DFT results

Compound; Case; Method; Remark; Result
α-cristobalite SiO2(101) surface with 4.9 single silanol groups per nm²; "Cl atom (in Cl3HW; bonded to W; Cl-W 2.32 Å; one of 2 alike) of the adsorbed product of the step O-WCl4* + AlHMe2 → O-WHCl3* + AlMe2Cl (earlier: WCl5 binds at O-H and loses Cl as HCl), areal coverage of 0.61 per square nanometer"; r²SCAN ΔSCF on r²SCAN+rVV10 geometries; "its lab check passed, but had no case like this; the product may have lower forms"; binding energy Eb of the chlorine 2p3/2 level with respect to the vacuum level of the surface without adsorbates (calibrated to one measured line) 204.14 eV
hydroxylated monoclinic HfO2(-111), with 2.3 terminal OH and 2.3 bridging OH per nm²; "surface Hf atom (bonded to 6 O, and to O of the adsorbate; 1.9 Å below the adsorbate-free surface's top heavy atom; one of 2 alike) beside the adsorbed product of the step W(CO)6 → W(CO)5* + CO, coverage 0.76 per nm²"; HSE06 ΔSCF on r²SCAN+rVV10 geometries; "its lab check passed, but had no case like this; the product may have lower forms; less sure for a transition metal in a compound"; hafnium 4f7/2 core-electron binding energy shift (ΔCEBE) from the same level in the substrate 0.19 eV